MoSTe, two-dimensional (2D) nanosheet; DFT (PBE) (remark: doubtful); valence band maximum below the vacuum level 4.4 eV
WTeO3Se3 [Cmm2], external pressure of 1 GPa; DFT (LDA); first-shell W bond distance (max.) 1.829 Å; volume strain ε_V -3.106 %
As2Sb2STe5, sheet; HSE06@PBE (remark: doubtful); valence band maximum below the vacuum level 5.3 eV
GeSiP2 [P3m1], external pressure of 0.5 GPa; DFT (LDA) (remark: doubtful); average electron effective mass 0.33 mₑ
MgSnO2, two-dimensional (2D) nanosheet, isotropic in-plane strain of +2%; DFT (LDA) (remark: doubtful: it relaxed to a cell whose proportions differ from the given one's by over 8%); electron affinity (EA) 3.0 eV
VTi2CN2 [P-3m1], under uniaxial strain of +1.6% in the [0001] direction, other dimensions fixed; GFN1-xTB (tight binding); total energy per atom referenced to zero strain 2.839 meV per atom; uniaxial stress σ (positive in tension) 5.614 GPa
InGa4P5 [R3m], at 1 GPa; DFT (PBE); average electron effective mass 0.09 mₑ
Mo3WN4 [P2/m]; DFT (PBEsol); ΔH_f -0.6 eV per atom